Simulation summary

According to r2SCAN meta-GGA, NiCoFe2 (P4/mmm) (-0.5% biaxial strain in the (001) plane) has a magnetic moment per atom of 2.21 μB/atom. According to DFT (PBEsol), ordered In0.5Al0.5P0.5As0.5 (Pmm2) (+3.6% shear strain between [100] and [010]) has an average distance from each atom to its closest neighbor of 2.485 Å, a shortest P–neighbor distance in the first coordination shell of 2.400 Å and a distance from phosphorus to the furthest atom in its first coordination sphere of 2.539 Å.